pyrostilpnite (silver thioantimonite)
functional: HSE06
electronic permittivity: 7.53
refractive index: 2.74
birefringence: 0.048
reflectance below the gap: 0.217
electronic polarisability: 25.4 Å³ per formula unit
expt.: Ag3SbS3 (pyrargyrite, R3c): refractive index = 3.1 (at 589 nm), size of the birefringence = 0.2 (at 589 nm, uniaxial negative)

Rb3Al2(PO4)3 [Cmc2_1]
functional: HSE06
electronic permittivity: 2.21
refractive index: 1.49
birefringence: 0.013
reflectance below the gap: 0.038
electronic polarisability: 22.4 Å³ per formula unit

KHo2CuSe4 [Cmcm]
functional: r²SCAN and r²SCAN+rVV10
electronic permittivity: 6.57
ionic permittivity: 8.10
refractive index: 2.56
birefringence: 0.204
reflectance below the gap: 0.193
electronic polarisability: 30.7 Å³ per formula unit

Zn2CoTeO6 [C2/c]
functional: HSE06
electronic permittivity: 3.76
refractive index: 1.94
birefringence: 0.096
reflectance below the gap: 0.102
electronic polarisability: 13.1 Å³ per formula unit

Ba2PdH4 [Pnma]
functional: r²SCAN
electronic permittivity: 6.58
ionic permittivity: 8.54
refractive index: 2.57
birefringence: 0.092
reflectance below the gap: 0.193
electronic polarisability: 18.4 Å³ per formula unit

TlCuSe [P4/nmm]
functional: HSE06
electronic permittivity: 12.3
refractive index: 3.50
birefringence: 0.383
reflectance below the gap: 0.309
electronic polarisability: 12.6 Å³ per formula unit

La3CuO6 [P2/m]
functional: HSE06
electronic permittivity: 4.65
refractive index: 2.16
birefringence: 0.306
reflectance below the gap: 0.134
electronic polarisability: 19.5 Å³ per formula unit

BaMg2Bi2 [P-3m1]
functional: r²SCAN and r²SCAN+rVV10
electronic permittivity: 10.5
ionic permittivity: 5.52
refractive index: 3.24
birefringence: 0.001
reflectance below the gap: 0.279
electronic polarisability: 30.7 Å³ per formula unit

Mg2VF6 [P4_2/mnm]
functional: HSE06
electronic permittivity: 2.08
refractive index: 1.44
birefringence: 0.015
reflectance below the gap: 0.033
electronic polarisability: 6.47 Å³ per formula unit

cobalt oxyhydroxide [R-3m]
functional: HSE06
electronic permittivity: 4.89
refractive index: 2.21
birefringence: 0.226
reflectance below the gap: 0.142
electronic polarisability: 4.09 Å³ per formula unit

LaTi3O7 [P2_1/m]
functional: HSE06
electronic permittivity: 6.02
refractive index: 2.45
birefringence: 0.350
reflectance below the gap: 0.177
electronic polarisability: 19.7 Å³ per formula unit

Mg3FeO4 [P2_1/m]
functional: HSE06
electronic permittivity: 3.37
refractive index: 1.84
birefringence: 0.035
reflectance below the gap: 0.087
electronic polarisability: 8.05 Å³ per formula unit

V2SiO4 [Fd-3m]
functional: HSE06
electronic permittivity: 4.35
refractive index: 2.09
birefringence: 0.000
reflectance below the gap: 0.124
electronic polarisability: 8.81 Å³ per formula unit

Ca3Ti2O7 [Imm2]
functional: r²SCAN
electronic permittivity: 4.81
ionic permittivity: 71.2
refractive index: 2.19
birefringence: 0.036
reflectance below the gap: 0.140
electronic polarisability: 19.3 Å³ per formula unit
expt.: Ca3Ti2O7 (Cmc21): refractive index = 2.22 (at 589 nm, in the basal plane)

MnFe2F8 [I-42m]
functional: HSE06
electronic permittivity: 2.81
refractive index: 1.68
birefringence: 0.050
reflectance below the gap: 0.064
electronic polarisability: 11.3 Å³ per formula unit

Sr2Mg3H10 [C2/m]
functional: HSE06
electronic permittivity: 3.95
refractive index: 1.99
birefringence: 0.022
reflectance below the gap: 0.109
electronic polarisability: 20.3 Å³ per formula unit

CaIn2P2 [R-3m]
functional: HSE06
electronic permittivity: 9.70
refractive index: 3.12
birefringence: 0.117
reflectance below the gap: 0.264
electronic polarisability: 21.8 Å³ per formula unit

C6H4MoN6O8Zn2 [I-42m]
functional: HSE06
electronic permittivity: 2.34
refractive index: 1.53
birefringence: 0.078
reflectance below the gap: 0.044
electronic polarisability: 31.8 Å³ per formula unit

Mn3In2Sb3O14 [C2/m]
functional: r²SCAN+U and HSE06
remark: has imaginary modes
electronic permittivity: 4.17
refractive index: 2.04
birefringence: 0.071
reflectance below the gap: 0.117
electronic polarisability: 31.8 Å³ per formula unit
highest polar longitudinal frequency: 834 cm-1

Pb2LuAl3O8 [Pn-3m]
functional: HSE06
electronic permittivity: 3.52
refractive index: 1.88
birefringence: 0.000
reflectance below the gap: 0.093
electronic polarisability: 22.7 Å³ per formula unit

Ni2GeF8 [C2/m]
functional: HSE06
electronic permittivity: 2.33
refractive index: 1.53
birefringence: 0.012
reflectance below the gap: 0.044
electronic polarisability: 9.00 Å³ per formula unit

Zn2V3O8 [P6_3mc]
functional: HSE06
electronic permittivity: 5.22
refractive index: 2.28
birefringence: 0.436
reflectance below the gap: 0.153
electronic polarisability: 19.1 Å³ per formula unit

KNaV2O6 [C2/c]
functional: r²SCAN
electronic permittivity: 3.09
ionic permittivity: 3.61
refractive index: 1.76
birefringence: 0.179
reflectance below the gap: 0.076
electronic polarisability: 14.6 Å³ per formula unit

KAs [P2_12_12_1]
functional: r²SCAN and r²SCAN+rVV10
electronic permittivity: 6.52
ionic permittivity: 3.47
refractive index: 2.55
birefringence: 0.744
reflectance below the gap: 0.191
electronic polarisability: 9.43 Å³ per formula unit

barium zirconate [I4/mcm]
functional: r²SCAN
electronic permittivity: 4.49
ionic permittivity: 48.8
refractive index: 2.12
birefringence: 0.001
reflectance below the gap: 0.129
electronic polarisability: 9.54 Å³ per formula unit
expt.: BaZrO3 (Pm-3m): electronic permittivity = 4

CsCr5Se8 [C2/m]
functional: HSE06
electronic permittivity: 9.82
refractive index: 3.13
birefringence: 0.418
reflectance below the gap: 0.267
electronic polarisability: 55.9 Å³ per formula unit

rubidium trimolybdate [C2/c]
functional: HSE06
electronic permittivity: 2.94
refractive index: 1.72
birefringence: 0.074
reflectance below the gap: 0.069
electronic polarisability: 24.9 Å³ per formula unit

GeV3O9 [Cc]
functional: r²SCAN+U and HSE06
electronic permittivity: 4.14
ionic permittivity: 6.59
refractive index: 2.04
birefringence: 0.073
reflectance below the gap: 0.116
electronic polarisability: 23.1 Å³ per formula unit

Cu2ZrTeSeS [C2/m]
functional: r²SCAN
electronic permittivity: 11.1
ionic permittivity: 3.50
refractive index: 3.33
birefringence: 0.897
reflectance below the gap: 0.290
electronic polarisability: 25.3 Å³ per formula unit

AlMoF6 [Fm-3m]
functional: HSE06
electronic permittivity: 2.04
refractive index: 1.43
birefringence: 0.000
reflectance below the gap: 0.031
electronic polarisability: 7.06 Å³ per formula unit

rodolicoite (ferric phosphate)
functional: r²SCAN+U and HSE06
electronic permittivity: 2.99
ionic permittivity: 3.32
refractive index: 1.73
birefringence: 0.044
reflectance below the gap: 0.071
electronic polarisability: 7.91 Å³ per formula unit
expt.: FePO4 (phase not stated): refractive index = 1.77 (at 589 nm, greatest principal value)

molybdenyl nitrate [P2_1/c]
functional: HSE06
electronic permittivity: 2.83
refractive index: 1.68
birefringence: 0.140
reflectance below the gap: 0.065
electronic polarisability: 13.1 Å³ per formula unit